First-principles data

According to PBE+D3(BJ), InBiSbAsSeTe5 (Pm) has an average bond length from Bi to its 6 closest atoms of 3.104 angstrom and an average bond length from In to its 6 closest atoms of 2.966 angstrom. At the PBE+D3(BJ) level, BiAsSb2S2Te4 (Cm) shows an average bond length from Bi to its 6 closest atoms of 3.075 angstrom and an average bond length from As to its 6 closest atoms of 2.885 angstrom. According to DFT-PBEsol, Ge2BiSbTe5 (Cm) has an average bond length from Bi to its 6 closest atoms of 3.081 angstrom and an average bond length from Sb to its 6 closest atoms of 3.045 angstrom. At the DFT-PBE level, Ge4InBiSb2Te10 (No. 6) shows an average bond length from Bi to its 6 closest atoms of 3.156 angstrom and an average bond length from In to its 6 closest atoms of 3.100 angstrom. At the PBE+D3(BJ) level, BiSbSTe2 (C2/m) shows an average bond length from Bi to its 6 closest atoms of 3.073 angstrom. According to DFT-PBE, Pd6Bi3SbSe4 (Cm) has an average bond length from Bi to its 6 closest atoms of 2.972 angstrom and an average bond length from Sb to its 6 closest atoms of 2.785 angstrom. According to PBE+D3(BJ), BiAs3Sb4Se6Te6 (No. 6) has an average bond length from Bi to its 6 closest atoms of 3.005 angstrom and an average bond length from As to its 6 closest atoms of 2.804 angstrom. At the PBE+D3(BJ) level, InBiSc2Te6 (Pm) shows an average bond length from Bi to its 6 closest atoms of 3.125 angstrom and an average bond length from In to its 6 closest atoms of 3.053 angstrom.